Calculations on NbW₂Mo₅ intermetallic [I4/mmm, tetragonal] with DFT-PBEsol yield a N(E) within ~0.4 eV of EF of 0.494 states/eV per atom. With LDA (VWN), we obtain for Au substituting for Pd in PtPdNi₃ intermetallic [C2/m, monoclinic] (sublattice concentration 1/6) a N(E) within ~0.4 eV of EF of 1.550 states/eV per atom, a spin polarisation in the vicinity of the Fermi level of -50.83 %, a net spin magnetisation per cell of 15.69 μ_B and a largest atomic spin magnetic moment of 0.774 μ_B. Calculations on neutral Sc on the Ga site in Sc₃RhGa₂ intermetallic [P4/mmm, tetragonal] (24-atom supercell) with hybrid DFT (HSE06) yield a N(E) within ~0.4 eV of EF of 0.554 states/eV per atom. With mBEEF, we obtain for Y6Sb2AsTe3 [P-1] a N(E) within ~0.4 eV of EF of 0.355 states/eV per atom. With optB88-vdW, we obtain for lanthanum germanide (La₄Ge₃) [I4̄3d, cubic] (remark: doubtful) a N(E) within ~0.4 eV of EF of 0.546 states/eV per atom. Calculations on Ta₂AuAl intermetallic [Immm, orthorhombic] with r²SCAN+D3(BJ)-ATM yield a N(E) within ~0.4 eV of EF of 0.546 states/eV per atom. Calculations on Hf substituting for Sc in Sc₂NbPt₉ intermetallic [P4/mmm, tetragonal] (sublattice concentration 1/4) with DFT (r2SCAN) yield a N(E) within ~0.4 eV of EF of 0.303 states/eV per atom. Calculations on Cd substituting for Zn in Ag2ZnF5 [Cc] (1 in 4) with DFT (r2SCAN) (remark: doubtful: the average over energy may be far from the value at the Fermi level itself, and can even change the other way) yield a N(E) within ~0.4 eV of EF of 0.430 states/eV per atom. Calculations on Ag substituting for In in HfPd2In [P4/mmm] (under +1.6% of biaxial strain in the (001) plane (on the ordered crystal's own axes), 25% Ag) with rev-vdW-DF2 yield a N(E) within ~0.4 eV of EF of 0.579 states/eV per atom. With hybrid DFT (HSE06), we obtain for Re substituting for Mn in MnZnGa₂ intermetallic [P4/mmm, tetragonal] (sublattice concentration 1/8) a N(E) within ~0.4 eV of EF of 0.242 states/eV per atom, a spin polarisation in the vicinity of the Fermi level of -1.45 %, a net spin magnetisation per cell of 1.742 μ_B and a largest atomic spin magnetic moment of 4.184 μ_B. With DFT-PBEsol, we obtain for a neutral missing Ca atom in calcium gold antimonide (Ca₄Au₃Sb) [I4/mmm, tetragonal] (32-atom supercell) a N(E) within ~0.4 eV of EF of 0.419 states/eV per atom. With hybrid DFT (HSE06), we obtain for VNi2Ga [I4/mmm] (remark: doubtful: it relaxed to a cell whose proportions differ from the given one's by over 8%) a N(E) within ~0.4 eV of EF of 0.492 states/eV per atom.